First-principles data

RbMnAs (space group P4/nmm, #129)
functional: GGA-PBE
maximum atomic magnetic moment μ_max: 3.43 Bohr magnetons
magnetization: 0.00 T
Fermi-level spin polarization magnitude: 0.0 %
energy advantage of parallel spin alignment over the best alternative arrangement: -301 meV per magnetic atom